Simulation summary

1. a-In-Zn-O (cation ratio In:Zn = 2:1), O atom (bonded to 4 In at 2.11 to 2.27 Å), defect-free, quenched sample 6: r²SCAN (remark: such values missed their lab check; a learned potential made the glass) ¹⁷O quadrupolar coupling constant C_Q 0.78 MHz, asymmetry parameter η of the electric field gradient tensor 0.79
2. hydroxylated wurtzite ZnO(0001) (5.6 bridging OH/nm²), In atom (in C5H13InNO; bonded to C and O, and to 2 O of the surface) of the adsorbed product of the step O-InMe(dmp)* + H2O → O-In(OH)(dmp)* + CH4 (earlier: InMe2(dmp) binds at O-H and loses Me as CH4; dmp = 3-dimethylaminopropyl), coverage 0.92 per nm²: r2SCAN+rVV10 (remark: the slab has an unscreened polarization field; the product may have lower forms) bond length d(In-C) 2.17 Å, bond length d(In-O) 2.29 Å, length of the shortest bond from indium to surface oxygen 2.05 Å, longest adsorbate–surface In–O bond 2.11 Å, vertical distance above the highest heavy atom of the adsorbate-free surface 1.5 Å
3. fluorinated monoclinic HfO2(001) with 7.6 × 10¹⁴ bridging F atoms/cm², F atom (in F5Mo; bonded to Mo; F-Mo 1.81 Å; one of 3 alike) of reacted MoF6 (split into F5Mo (on Hf and O) and F (on Hf)), coverage 0.95 per nm²: r2SCAN ΔSCF on r2SCAN+rVV10 geometries (remark: not checked against measurements; one of several forms of this termination; the surface is metastable, as it has a lower form; other products may be lower) F 1s binding-energy shift excluding final-state relaxation, relative to F bound to Mo in gaseous MoF6 0.03 eV
4. β-Si3N4(0001) with 6.0 NH2 and 6.0 NH per nm², band of the wag of NH2 bonded to Hf and Si (mixed with the Si-N stretch of NH2 bonded to Hf and Si; the 2nd highest in wavenumber of 3 such; one mode per cell) at the reacting site after the step N-HfCl3* + N2H4 → N-HfCl2(NHNH2)* + HCl (earlier: HfCl4 binds at N-H and loses Cl as HCl), 1.5 nm² cell: PBEsol (remark: not checked against measurements; the product may have lower forms; rough, from few k-points) I_IR per cell (in-plane, x + y) 160 km/mol
5. 2H-MoSe2 (P63/mmc), Au_i center: r2SCAN+rVV10 (remark: this charge state isn't settled) nearest-neighbour Au–Se distance, charge state -1 2.63 Å
6. 4H-SiC, (F_C–Sc_Si) defect complex, 4H polytype, charge +1, spin 1/2, on the hexagonal site of C and the quasi-cubic site of Si, about Cs symmetry, nucleus: C with 4 Si at 1.87 to 1.89 Å, 4.57 Å from the atom with the most spin: HSE06 principal ¹³C hyperfine coupling constant of smallest magnitude 12.7 MHz, ¹³C hyperfine tensor eigenvalue with the second-largest absolute value 12.8 MHz, largest-magnitude principal value of the ¹³C hyperfine tensor 18.4 MHz, core-polarization contribution to the ¹³C isotropic hyperfine coupling constant -1.71 MHz
7. Si0.5Ge0.5(100)-(2×1), with one Cl on each dimer atom, etch step Cl(g) → Cl (on its neighbour Si), with none of the surface's bonds parted (the first reaction of Cl• near the Ge-Si back bond of (*Si)2(*SiCl)GeCl), near the site: one Si atom starts bonded to Si at 2.35, Ge at 2.38, Ge at 2.40, Ge at 2.40 Å, 1.22 nm² cell: HSE06-D3(BJ)//r2SCAN+rVV10 (remark: not checked against measurements; one random arrangement of the alloy; without the halogen atom's spin-orbit coupling) E_ads before reaction (negative = bound) -0.23 eV
8. Y-substituted Pbca HfO2 (antipolar orthorhombic), Y/(all cations) = 12.5%, compensating O vacancy site fraction = 3.12%, clamped to the polar phase's (111) plane at +2% biaxial strain, in its own lowest orientation, one quasi-random Hf28Y4O62 cell: r2SCAN+rVV10 (remark: not checked against measurements) energy relative to the polar orthorhombic Pca2_1 film -13.0 meV per formula unit
9. amorphous In-Ga oxide (In:Ga = 1:5), O atom (bonded to 1 In and 2 Ga; 2.98 Å from the defect) at an O vacancy holding one H (charge +1; as H on metal; the missing O was bonded to 4 Ga; nearest metals Ga at 1.9 Å, Ga at 2.1 Å, Ga at 2.5 Å, Ga at 2.7 Å and Ga at 3.0 Å): LAK on r2SCAN geometries (remark: such values missed their lab check; a learned potential made the glass; the structure isn't a minimum in HSE06; includes a lasting rearrangement of the glass) ¹⁷O quadrupolar coupling constant C_Q 6.38 MHz
10. clean Si(100)-p(2×2) (buckled dimers) + 6.8 HCl/nm², recoil ejection of H from the surface, kick along the outward normal to the H atom, which has 1 H-Si bond to the surface and lies 1.87 Å below the highest atom, 1.18 nm² cell at 0 K, one trajectory after a recoil of 3.861 eV: r2SCAN molecular dynamics magnetization integrated over the atomic spheres of the H at 2.1 fs 0.00 μB, magnetization integrated over the atomic spheres of the H at 4.93 fs 0.00 μB, magnetization integrated over the atomic spheres of the H at 9.61 fs 0.32 μB, magnetization integrated over the atomic spheres of the H at 18.1 fs 0.36 μB, magnetization integrated over the atomic spheres of the H at 29.1 fs 0.38 μB, magnetization integrated over the atomic spheres of the H at 40.05 fs 0.38 μB
11. GaAs (gallium arsenide) (F-43m), Si_Ga at the Ga core of the Lomer edge dislocation, Burgers vector 1/2⟨110⟩, line along ⟨110⟩, glide plane (001), core structure: 5/7 ring, one defect per 16.0 Å of line: HSE06 on r2SCAN geometries (remark: not checked against measurements; the crystal between the cell's cores is strongly sheared) ground-state charge of the core-segregated defect, Fermi level 47% of the gap above the valence band edge 1 e, equilibrium charge state q in the bulk for E_F = E_VBM + 47% of E_g 1 e
12. the gas-phase ligand exchange RhCl3 + GeH4 → RhHCl2 + GeH3Cl: PW6B95-D3(BJ)//ωB97X-D3(BJ) (remark: not checked against measurements; a ground state's spin is unsure; a lower saddle may exist) enthalpy of the singlet transition state for step 1 of 2 relative to the separated reactants at 298 K -39.0 kJ/mol
13. wurtzite GaN (P63mc), (B_Ga–Mg_Ga) defect complex, charge 0, spin 1/2, about C1 symmetry: PBEsol on HSE06 geometries integrated spin density summed over all B sites 0.00 electrons, integrated spin density summed over all Ga sites 0.00 electrons, integrated spin density summed over all Mg sites 0.00 electrons, integrated spin density summed over all N sites 1.00 electrons
14. polar o-Hf0.5Zr0.5O2 co-doped with cation-site La (12.5%) and anion-site F (6.25%), stress-free, one quasi-random Hf14Zr14La4O60F4 cell, single domain, axis 1 the long one and 3 along the polarization as counted from fluorite: r²SCAN (remark: not checked against measurements) elastic tensor component C44 79 GPa, elastic tensor component C55 68 GPa, elastic tensor component C66 95 GPa
15. a shorted capacitor of tetragonal (P4mm) BaTiO3 (001) on SrO-ended SrRuO3(001) and under Au(001), 17 cation planes thick, ending in TiO2, cubic perovskite SrRuO3 and fcc Au strained to fit the film, abrupt single-domain model, polarized away from the top interface: LDA on r2SCAN+rVV10 geometries (remark: not checked against measurements; sensitive to the k-mesh; a band edge is near the Fermi level in r2SCAN+rVV10, so carriers may spill into the film) out-of-plane electric field E_z inside the film (negative if antiparallel to P) -0.2 MV/cm
16. reaction [Ag(C2O4)(H2O)2]⁻(aq) ⇌ [Ag(C2O4)(OH)]²⁻(aq) + H2O + H⁺(aq), ligand, in any protonation state: oxalate: ωB97M-V/C-PCM//B3LYP-D4 with no outer waters and a literature proton hydration energy (remark: the same calculation in ωB97M-V/SMD missed its lab check) pK_a at 25 °C 13.2
17. bare Ge(100), with buckled dimers (p(2×2)), band of the symmetric N-C stretch of CH3 bonded to N (the higher in wavenumber of 2 such; 3 modes per cell) at the reacting site after the step Hf(NMe2)4 → Hf(NMe2)3* + NMe2*, 1.3 nm² cell: PBEsol (remark: another conformer than in r2SCAN+rVV10; the product may have lower forms) harmonic vibrational frequency (intensity-weighted average) 946 1/cm
18. Ti5Si3 (titanium silicide) (P63/mcm), F bound to the Ti vacancy, the lowest of the inequivalent Ti sites, F next to 5 Ti, including the vacancy's formation, F taken from HF with release of H2, removed Ti referred to the pure element: r2SCAN+rVV10 on rescaled r2SCAN geometries (remark: not checked against measurements; a site further from the vacancy may bind it more) solution energy E_sol excluding zero-point energy 1.55 eV, solution energy E_sol with r²SCAN ZPE 1.48 eV
19. Mo/Mo via interface, bcc (001) on both sides, with 45.3 O atoms/nm² at the interface, listed from the bottom up, close-packed rows parallel: r2SCAN + Landauer transport (remark: this method missed its lab check on sharp joins of pure metals; an idealized interface; a lower electronic state may exist; a lower structure may exist) spin-up RA product 39.4 fΩ m², spin-down areal resistance 22.0 fΩ m²
20. monoclinic Ga2O3, (Li_Ga–Sn_Ga) defect complex, charge 0, spin 1/2, on the Ga site with 6 O at a mean 2.00 Å and the Ga site with 6 O at a mean 2.00 Å, about C1 symmetry, nucleus: Ga with 4 O at 1.81 to 1.90 Å, 1.9 Å from the atom with the most spin: DD-PBE0 on HSE06 geometries ⁶⁹Ga quadrupole coupling constant 24.2 MHz, spin-up minus spin-down electron count in the atom's Voronoi cell -0.005 electrons
21. In–P bond scission in In(OH)2(H2O)-PH2, a molecular model of InP, via acidic hydrolysis with H3O⁺ in water, 2 further explicit waters, etchant at 1 mol/L, hydrolysis: DLPNO-CCSD(T)/CBS//B3LYP-D4 plus ωB97M-V/SMD solvation (remark: this method missed its lab check; includes the metal's uptake of water; the metal may hold too few waters) free energy of the pre-reaction complex with respect to the isolated reactants at 25 °C -45.7 kJ/mol, free energy of transition state TS1 above the separated reactants, transfer of 3 H, 25 °C 43.6 kJ/mol, ΔG(intermediate) vs. separated reactants (bond intact, no new ligand on the metal except H2O, 25 °C) -17.8 kJ/mol, ΔG‡(TS2) with respect to the separated reactants for In–P bond scission at 25 °C -6.1 kJ/mol, G(product complex) − G(separated reactants) at 25 °C -25.1 kJ/mol
22. In-Ga-Zn oxide (amorphous, 2:1:2 metal atomic ratio), O atom (bonded to 4 In; 3.37 Å from the defect) at an O vacancy (charge +2; the missing O was bonded to 3 In; nearest metals In at 2.3 Å, In at 2.4 Å, In at 2.5 Å, Zn at 3.2 Å and In at 3.4 Å): r²SCAN (remark: such values missed their lab check; a learned potential made the glass; includes a lasting rearrangement of the glass) ¹⁷O quadrupolar coupling constant C_Q -2.17 MHz, asymmetry parameter η of the electric field gradient tensor 0.65
23. a shorted capacitor of wurtzite GaN (0001) between VO2-ended SrVO3(001) electrodes, 8 cation planes thick, cubic perovskite SrVO3 strained to fit the film, abrupt single-domain model: HSE06 band edges on the r2SCAN+rVV10 line-up (remark: this method missed its lab check; an electrode reconstructed; sensitive to spin; a band edge is near the Fermi level in r2SCAN+rVV10, so carriers may spill into the film; in GaN, electron barriers came out too high and hole barriers too low) electron SBH at the interface on the tail side of the polarization vector 1.84 eV, conduction-band offset from the electrode Fermi level (P toward the interface) 0.26 eV, p-type Schottky barrier with polarisation pointing away from the interface 1.43 eV, hole SBH at the interface on the head side of the polarization vector 3.01 eV
24. Ni2Al3 (P-3m1), randomly placed Cl atoms on Ni sites, 6.0 per 100 lattice sites, or 15% of the Ni sites: r2SCAN on PBEsol geometries (remark: the lattice partly rebuilt itself on relaxing) density of states at the Fermi level 0.23 states/(eV atom)